First-principles data

* zirconium silicate (ZrSiO4) [I41/amd], Ge hopping between interstitial positions, path: the lowest for long-range travel along one line, charge 0: HSE06 (remark: a rival form or path lies close; not checked against measurements) migration volume (positive if pressure raises the barrier) 0.5 Å³, slope of the migration barrier with tensile biaxial strain in the (001) plane -50 meV/%, slope of the migration barrier with tensile strain under uniaxial stress along [100] (minimum over orientations) -30 meV/%, slope of the migration barrier with tensile strain under uniaxial stress along [100] (maximum over orientations) -18 meV/%